Compound, Symmetry, System, Theory, Result
In₄Al₂NSb₅, No. 6, -, r²SCAN, mean distance from the Sb site to its 4 nearest neighbours 2.762 Å
YCuO₃, No. 167, +1.6% biaxial strain in the (0001) plane, WC, theoretical band gap 0.00 eV